Within r2SCAN, As on the Al site (As(Al)) in zinc-blende AlAs [F-43m] (charge +2, atom: As with 4 As at 2.48 Å, part of the defect) is found to have a QTAIM atomic charge of As in the ground state of 0.08 e and a change in As Bader charge relative to the perfect crystal of 2.07 e.

Arsenic on the gallium site at the (10-10) inversion domain boundary (IDB*) in GaN [P63mc] (defect charge of 0) was studied in r2SCAN, where its net atomic charge of As from Bader analysis, site nearest the fault plane equals 1.32 e, its nearest-neighbor distance of As on the site nearest the fault plane equals 1.912 Å, its Bader charge on As in the bulk-like region far from the fault equals 1.34 e, its shortest interatomic distance to As at a site far from the fault equals 1.935 Å and its relaxation volume at a bulk-like site far from the fault plane equals 6.0 Å3.